{"formula": "amorphous phase of In-Ga-Zn-O with 2:1:1 cation stoichiometry", "case": "O atom (bonded to 2 In and 1 Ga at 1.82 to 2.17 Å) (the higher in coupling of 2 such), sample 5, generated by quenching, no defect introduced", "xc": "HSE06 on r2SCAN geometries", "remark": "such values missed their lab check; a learned potential made the glass", "NQCC C_Q for ¹⁷O [MHz]": 5.13}
{"formula": "gas-phase DI channel e⁻ + HfCl₃Br → 2e⁻ + HfCl₃⁺ + Br", "xc": "B2GP-PLYP-D3(BJ)//ωB97X-D3(BJ)", "remark": "not checked against measurements", "reaction threshold energy from thermochemistry at 0 K [eV]": 12.36}
{"formula": "a-Al₂O₃ (7.2 OH/nm²)", "case": "reaction [C5H7O2]* + Mo(NMe2)4 → NMe2* + [C5H7O2]Mo(NMe2)3* (Mo(NMe2)4 = tetrakis(dimethylamido)molybdenum) at a full inhibitor layer of acetylacetone (enol) (bound by Hacac + OH* → C5H7O2* + H2O; 3.6 per nm²), less one molecule per cell,, 1.11 nm² supercell", "xc": "optB88-vdW//r2SCAN+rVV10", "remark": "not checked against measurements; a higher saddle may lie on the way; an unconfirmed saddle; one patch of a glass that a learned potential made; the slab has a lower form", "saddle-point energy relative to the isolated reactants [eV]": 1.60, "Ea from the adsorbed state [eV]": 2.64}
{"formula": "Ga dangling bond (backed by three N) with added O near the interface of SiO2 on the polar faces of GaN", "case": "interface 1 (SiO₂ on Ga-polar GaN(0001)), 0.6 Å into the GaN", "xc": "HSE06 hybrid DFT", "remark": "one site in one model; the site was built around H, so may be tight; a lower structure may be missing; the passivant also bonds to other atoms; a nearby site is lower; a lower state of another sort isn't counted; not checked against measurements", "energy required to remove the O atom to a free neutral atom at fixed defect charge +1 [eV]": 2.11, "O binding energy Eb (free-atom reference, EF at the GaN VBM, positive = bound) [eV]": 2.11}
{"formula": "methylated amorphous SiO2 (a model of SiOCH), with 2.8 Si-CH3 and 1.4 OH per nm²", "case": "reaction Ru(tmm)(CO)3 → Ru(tmm)(CO)2* + CO (Ru(tmm)(CO)3 = tricarbonyl(trimethylenemethane)ruthenium) at a full inhibitor layer of pivalic acid (bound by tBuCOOH + OH* → C5H9O2* + H2O; 0.7 per nm²), 1.45 nm² cell, gas at 10 Pa", "xc": "transition-state theory on ωB97M-V//r2SCAN+rVV10", "remark": "not checked against measurements; a spectator ligand has slipped on or left its metal; from a constrained structure, not a true saddle; one patch of a glass that a learned potential made; the constraint may raise the top; the slab may have a lower form; the true top may be higher; with estimated vibrations", "log10 of the net turnover frequency in s⁻¹ at 150 °C, neglecting competing reactions": -19.0, "log10 of the net turnover frequency in s⁻¹ at 250 °C, neglecting competing reactions": -15.5, "log10 of the net turnover frequency in s⁻¹ at 350 °C, neglecting competing reactions": -13.1}
{"formula": "gas-phase dissociative electron attachment e⁻ + SnMeF3 → SnMeF2 + F⁻", "xc": "CCSD(T)//ωB97X-D3(BJ)", "remark": "not checked against measurements", "reaction threshold energy from thermochemistry at 0 K [eV]": 1.64}
{"formula": "bare monoclinic WO3(001)", "case": "ordered monolayer of the carboxylic acid C13H10O2 (R-COOH → RCOO* + H*, R = biphenyl-4-yl, H* on a surface anion), 1.84 molecules per nm², 1 per cell", "xc": "r2SCAN+rVV10 on rev-vdW-DF2 geometries", "remark": "this kind of calculation missed its lab check; such changes were mostly too negative; protons moved, so the layer isn't quite the equation's product", "coating-induced vacuum level shift without band bending [eV]": -1.57}
{"formula": "gaseous NiS⁻", "case": "doublet, anion of: nickel monosulfide", "xc": "PBE0-D3(BJ)//ωB97X-D3(BJ)", "remark": "a ground state's spin is unsure", "relative electronic energy of the quartet state (doublet = 0) [eV]": 0.12}